When LuMg2 (Fd-3m) is calculated with r²SCAN, the net spin moment is 0.00 μB/atom.
We ran r²SCAN on CrNbVO6 (P42nm) and found that its net spin moment is 0.44 μB/atom.
When K2Co(CO3)2 (#4) is calculated with r2SCAN+rVV10, the net spin moment is 0.00 μB/atom.
We ran r2SCAN+rVV10 on Os2ZrSi (#225) and found that its net spin moment is 0.00 μB/atom.
When Fe2GeO5 (P1) is calculated with r2SCAN+U, the net spin moment is 0.62 μB/atom.
When AgScVSe4 (Imma) is calculated with r2SCAN+rVV10, the net spin moment is 0.17 μB/atom.
We ran r2SCAN+rVV10 on PbPdBr6 (#148) and found that its net spin moment is 0.00 μB/atom.
We ran r2SCAN+rVV10 on NbOF3 (Imm2) and found that its net spin moment is 0.00 μB/atom.